GeSb₄SnTe₈ (space group P1) was studied in DFT (PBE), where its calculated energy of the lowest unoccupied state relative to the highest occupied state equals 0.058 eV.
Within PBE+D3(BJ), Sn substituting for In (site 1 of 2) in In2Te5 (space group Cmc21) (12.5% Sn) is found to have a calculated energy of the lowest unoccupied state relative to the highest occupied state of 0.000 eV.
Silicon at the phosphorus position in Al₂NP (space group R3m) (1 of 7 replaced) was studied in PBE+D3(BJ), where its calculated energy of the lowest unoccupied state relative to the highest occupied state equals 0.000 eV.
Neutral interstitial tellurium in Te-I (calculated in a cell of 27 atoms) was studied in DFT-LDA, where its calculated energy of the lowest unoccupied state relative to the highest occupied state equals 0.000 eV.
In2PSb (space group Pmm2) was studied in DFT (PBEsol), where its calculated energy of the lowest unoccupied state relative to the highest occupied state equals 0.000 eV.
V substituting for Ge in GeSi2N4 (space group I-42d) (1 in 4) was studied in HSE06 hybrid DFT, where its calculated energy of the lowest unoccupied state relative to the highest occupied state equals 2.291 eV, its M_tot per cell equals 1 Bohr magnetons and its largest atomic spin magnetic moment equals 0.986 Bohr magnetons.
AsNb₂P₂Ta (space group Cm) was studied in DFT (PBE), where its calculated energy of the lowest unoccupied state relative to the highest occupied state equals 0.000 eV.
Si substituting for B (site 2 of 4) in AlB4N5 (space group R3m) (6.25% Si) was studied in GFN1-xTB (tight binding), where its calculated energy of the lowest unoccupied state relative to the highest occupied state equals 0.000 eV.
Arsenic at the oxygen position (site 2 of 2) in Al₂CO (space group Ima2) (1 of 8 replaced) was studied in DFT (PBE), where its calculated energy of the lowest unoccupied state relative to the highest occupied state equals 0.000 eV.
Ga₂InSb₃ (space group P3m1) was studied in DFT (PBE), where its calculated energy of the lowest unoccupied state relative to the highest occupied state equals 0.000 eV.
Within DFT (PBEsol), a neutral Mn vacancy in MnSeO4 (space group Cmcm) (36-atom cell) (remark: not the ground state) is found to have a calculated energy of the lowest unoccupied state relative to the highest occupied state of 0.000 eV.
A neutral vacancy on the indium sublattice (site 2 of 5) in As₄In₅P (space group Cm) (calculated in a cell of 30 atoms) was studied in DFT-LDA, where its calculated energy of the lowest unoccupied state relative to the highest occupied state equals 0.000 eV.
Within PBE+D3(BJ), AsGa₂Sb (space group P3m1) is found to have a calculated energy of the lowest unoccupied state relative to the highest occupied state of 0.000 eV.
Co substituting for Ru in marcasite-type RuAs2 (space group Pnnm) (1 in 8) was studied in DFT (PBE), where its calculated energy of the lowest unoccupied state relative to the highest occupied state equals 0.000 eV.
Ge₅Si₃Sn₂ (space group I-4m2) was studied in DFT-LDA, where its calculated energy of the lowest unoccupied state relative to the highest occupied state equals 0.119 eV.
A neutral vacancy on the tin sublattice in Si₇Sn (space group Cm) (calculated in a cell of 32 atoms) was studied in DFT (PBEsol), where its calculated energy of the lowest unoccupied state relative to the highest occupied state equals 0.000 eV.
Within DFT (PBEsol), N substituting for C (next to 1 Si) in PbSi2C3 (space group P63mc) (1 in 18) is found to have a calculated energy of the lowest unoccupied state relative to the highest occupied state of 0.000 eV.
Lead at the aluminum position (site 2 of 2) in Al₂Ga₃Sb₅ (space group Cm) (1 of 6 replaced) was studied in DFT (PBE), where its calculated energy of the lowest unoccupied state relative to the highest occupied state equals 0.000 eV.
Within DFT (PBEsol), carbon at the nitrogen position in GeMgN₂ (space group R-3m) (1 of 14 replaced) (remark: doubtful) is found to have a calculated energy of the lowest unoccupied state relative to the highest occupied state of 0.056 eV.
Within r²SCAN+rVV10, bromine at the sulfur position (next to 2 Si) in S₄SiSn (space group P-4m2) (1 of 16 replaced) is found to have a calculated energy of the lowest unoccupied state relative to the highest occupied state of 0.000 eV.
Copper at the zinc position (site 2 of 2) in CdO₄Zn₃ (space group Amm2) (8.33% Cu doping) was studied in DFT (PBEsol), where its calculated energy of the lowest unoccupied state relative to the highest occupied state equals 0.000 eV.
Substitutional gallium (site 2 of 2) in 4H-Ge (doped with 12.5% gallium and biaxially strained by -3% in the (0001) plane) was studied in optB86b-vdW, where its calculated energy of the lowest unoccupied state relative to the highest occupied state equals 0.000 eV.
Within DFT (PBEsol), neutral antisite cadmium on the zinc sublattice (site 1 of 4) in CdO₃Zn₂ (space group P3m1) (calculated in a cell of 36 atoms) is found to have a calculated energy of the lowest unoccupied state relative to the highest occupied state of 0.000 eV.
Bi substituting for Ge (site 4 of 7) in Ge7Si5 (space group Cm) (1 in 21) was studied in r2SCAN meta-GGA, where its calculated energy of the lowest unoccupied state relative to the highest occupied state equals 0.000 eV.
Within MS2, a neutral vacancy on the silicon sublattice (next to 2 Ge and 2 Si) in GeSi (space group Pmc2₁) (calculated in a cell of 24 atoms) is found to have a calculated energy of the lowest unoccupied state relative to the highest occupied state of 0.000 eV.
Neutral interstitial silicon in Ge₅Si₄Sn (space group I-4m2) (calculated in a cell of 30 atoms) was studied in r²SCAN+rVV10, where its calculated energy of the lowest unoccupied state relative to the highest occupied state equals 0.000 eV.
Within DFT (PBEsol), a neutral vacancy on the indium sublattice (site 3 of 5) in Al₃In₅N₈ (space group Cm) (calculated in a cell of 32 atoms) is found to have a calculated energy of the lowest unoccupied state relative to the highest occupied state of 0.000 eV.
Within PBE+D3(BJ), bismuth at the sulfur position (site 6 of 6) in MoS₃TeW (space group P3m1) (5.56% Bi doping) is found to have a calculated energy of the lowest unoccupied state relative to the highest occupied state of 0.000 eV.
Within r2SCAN meta-GGA, Te substituting for Bi in La4BiSb3 (space group Pm-3m) (1 in 4) is found to have a calculated energy of the lowest unoccupied state relative to the highest occupied state of 0.000 eV.
Bismuth at the strontium position in N₂Sr₂Zn (space group I4/mmm) (1 of 10 replaced) was studied in mBJ, where its calculated energy of the lowest unoccupied state relative to the highest occupied state equals 0.702 eV.
Within GFN1-xTB (tight binding), Sb substituting for W (next to 3 S and 3 Se) in WMoSSe3 (space group P3m1) (1 in 6) is found to have a calculated energy of the lowest unoccupied state relative to the highest occupied state of 0.000 eV.
Within DFT-LDA, carbon at the arsenic position in AsB (space group P6₃/mmc) (1 of 24 replaced) is found to have a calculated energy of the lowest unoccupied state relative to the highest occupied state of 0.000 eV.